single gas-phase pair of neutral Ba and Pt atoms, lowest electronic state found, relative to the separated-atom limit
functional: scalar-relativistic ωB97M-V
remark: not checked against measurements; lacks spin-orbit coupling, which matters here
energy relative to the separated atoms at R = 1.2 Å: 132.4 eV
energy relative to the separated atoms at R = 1.3 Å: 82.75 eV
energy relative to the separated atoms at R = 1.4 Å: 51.30 eV
energy relative to the separated atoms at R = 1.5 Å: 31.13 eV
energy relative to the separated atoms at R = 1.6 Å: 18.09 eV
energy relative to the separated atoms at R = 1.8 Å: 4.300 eV

dissociative electron attachment to gas-phase SnH₂(py) yielding SnH₂⁻ and pyridine, py: pyridine
functional: ωB97M-V//ωB97X-D3(BJ)
remark: not checked against measurements
thermodynamic threshold (T = 0 K): -0.23 eV

α-cristobalite SiO₂ (101) with silanol number α_OH = 4.9 nm⁻² (single silanols), C atom (in C6H17HfN2; bonded to 3 H and N; 3.9 Å above the adsorbate-free surface's top heavy atom) of the adsorbed product of the step O-Hf(NEtMe)3* + H2 → O-HfH(NEtMe)2* + HNEtMe (earlier: Hf(NEtMe)4 binds at O-H and loses NEtMe as HNEtMe), adsorbed at a surface density of 0.61 × 10¹⁴ per cm²
functional: r²SCAN+rVV10
remark: the product may have lower forms
shortest C–H bond length: 1.09 Å
maximum C–H bond length: 1.10 Å
carbon–nitrogen bond length: 1.45 Å

alpha-Al₂O₃, Znᵢ, chemical potentials referenced to the elemental phases
functional: r²SCAN with HSE06 band edges
remark: a lower state may be missing; not checked against measurements
defect formation energy at mid-gap: 5.27 eV
energetically most favorable charge state, Fermi level halfway between VBM and CBM: 2 e

2H-WSe₂, Sn(W)
functional: DFT-HSE06
d_min(Sn–Se), q = -2: 2.61 Å
off-center displacement of Sn (charge state -2): 0.05 Å

acid dissociation [Al(HSO₄)(H₂O)₅]²⁺ ⇌ [Al(SO₄)(H₂O)₅]⁺ + H⁺ in water, ligand, in any protonation state: sulfate
functional: ωB97M-V/C-PCM//B3LYP-D4 with no outer waters and a literature proton hydration energy
remark: the same calculation in ωB97M-V/SMD missed its lab check
acidity constant pK_a at 25 °C: -13.4

silicon (100)-(2×1) with a single hydrogen on each dimer atom, etch step (*Si)2Si(OH)2 + H2O(g) + H2O(g) → (*Si)Si(OH)3 + *SiH + H2O(g) (H2O breaking the Si-Si back bond, with a second H2O as the proton's relay; once the site has reacted with 1 H2O), A = 1.18 nm² per surface cell
functional: r²SCAN+rVV10
interatomic Si-O distance in the activated complex (bond made by the reaction): 1.67 Å
interatomic O-H distance in the activated complex (bond made by the reaction): 1.03 Å
interatomic Si-H distance in the activated complex (bond made by the reaction): 2.47 Å
O–H distance at the saddle point, shorter of two bonds broken by the reaction: 1.01 Å
O-H distance at the transition state, a bond that the reaction breaks, longer of two: 1.52 Å
Si-Si interatomic distance at the saddle point, a bond the reaction breaks: 3.66 Å

B-Ta₂O₅, Ba(Ta)
functional: DFT-r2SCAN
remark: this charge state isn't settled
d_min(Ba–O), q = +1: 2.48 Å
off-center displacement of Ba (charge state +1): 0.96 Å
d_min(Ba–O), q = 0: 2.43 Å
off-center displacement of Ba (charge state 0): 1.05 Å
d_min(Ba–O), q = -3: 2.41 Å
off-center displacement of Ba (charge state -3): 0.52 Å

the aqueous cleavage of the Ge-O bond of Ge(OH)3-OSiH3 (a cluster model of SiGe's oxide) by HCl, 3 further explicit waters, etchant at 1 mol/L, its parts already together, associative path
functional: DLPNO-CCSD(T)/CBS//B3LYP-D4 plus ωB97M-V/SMD solvation
remark: this method missed its lab check
ΔG of the product complex vs. separated reactants (25 °C): 9.1 kJ/mol

reaction H₂O₂ + Si(OH)(SiH₃)₂(SnH₃) → H₂O + Si(OH)(SiH₃)(SnH₃)(OSiH₃) in aqueous solution, undissociated species, c = 1 mol/L, pure H2O as implicit solvent only
functional: ωB97M-V/C-PCM//B3LYP-D4
remark: checked against only a few measurements
reaction free energy at 25 °C: -517.2 kJ/mol

clean Ru(0001) surface, (cyclopentadienyl)tris(dimethylamido)hafnium adsorbed on a full inhibitor layer of (dimethylamino)trimethylsilane (bound by SiMe3(NMe2) → SiC5H14N* + ½ H2; 1.9 per nm²), less one molecule per cell,, slab cell with a surface area of 1.57 nm²
functional: transition-state theory on rev-vdW-DF2//r²SCAN+rVV10
remark: not checked against measurements; with estimated vibrations
Arrhenius activation energy of molecular desorption at 250 °C: 1.78 eV
log10(k_des/s⁻¹) for molecular desorption at 150 °C: 2.6
log10(k_des/s⁻¹) for molecular desorption at 250 °C: 6.7
log10(k_des/s⁻¹) for molecular desorption at 350 °C: 9.4

the gas-phase dissociation MnCp(NH2)⁺ → MnCp⁺ + NH2
functional: ωB97M-V//ωB97X-D3(BJ)
remark: not checked against measurements
dissociation energy (T = 0 K): 2.70 eV